Calculated properties

| Compound | Space group | Theory | Bulk modulus [GPa] |
|---|---|---|---|
| hexagonal titanium(II) selenide | P-6m2 | r2SCAN | 123 |
| cubic Mg3NiO4 | Pm-3m | r2SCAN+U | 175 |
| tetragonal Ti5FeSb2 | I4/mcm | r2SCAN | 123 |
| orthorhombic Ca2PtSi2 | Immm | r2SCAN | 82 |
| orthorhombic Co5Al6 | Immm | r2SCAN | 152 |
| Mn6AlGe | C2/m | r2SCAN | 76 |
| tetragonal Ta2CoB2 | P4/mbm | r2SCAN | 278 |
| orthorhombic Ti3V2Mn3 | Immm | r2SCAN | 101 |
| CsCl-type ScAl | - | r2SCAN | 82 |
| tetragonal NbRh4Pt4 | I4/mmm | r2SCAN | 270 |
| CaLaFeWO6 | P1 | r2SCAN+U | 152 |
| monoclinic neodymium dititanate | P21 | r2SCAN+U | 163 |